- Cu₄Mg₃Zr (Im3̄m): HSE06 calculated band gap Eg 0.0 eV
- Ag₂GeS₂Te₂Zn (Fmm2): LAK (remark: doubtful: it includes the strain energy of another functional's geometry) formation energy -0.3 eV atom⁻¹
- Zr4AsP (Imma): r2SCAN formation energy -1.0 eV atom⁻¹
- CdCu₂S₂SiTe₂ (C2), ε_[001] = -2%, uniaxial: DD-r2SCANH calculated minimum direct band gap 1.778 eV
- Al₂As₂InSb (Immm): PET-OMAD-S (machine-learned potential) formation energy -0.1 eV atom⁻¹
- Rh₉Ta₂Zr (P3̄m1): mBEEF atomic volume 14 Å^3/atom
- PdSi₂Y₃Zn₃ (P6̄2m): PBEsol elastic stiffness coefficient c33 147.3 GPa, elastic stiffness coefficient c44 83.09 GPa, ν (Hill average) 0.278, longitudinal sound speed in the polycrystalline material 5.088 km/s, polycrystalline shear wave velocity 2.821 km/s, Debye characteristic temperature from elastic data 353.2 K
- Sr2CrO2Cl2 (I4/mmm): r2SCAN+rVV10 (remark: not the ground state) formation energy -2.7 eV atom⁻¹